{"compound": "reaction Ru(tmm)(CO)3* → Ru(CO)3* + tmm* on Ru(10-15) precovered with 8.9 O per nm²", "system": "1.69 nm² cell, tmm: trimethylenemethane", "method": "harmonic transition-state theory on r²SCAN+rVV10//rev-vdW-DF2", "remark": "the same calculation in rev-vdW-DF2 missed its lab check on clean surfaces' barriers; the layer has a lower arrangement that the search missed; the layer rearranges into a higher form than its reference, and a lower one may exist; the search may have missed a lower arrangement of the layer; may be too fast, as any rise to the separated fragments isn't counted", "common logarithm of the reaction probability per surface collision from the gas phase at 300 °C, layer blocking not included": 0.0}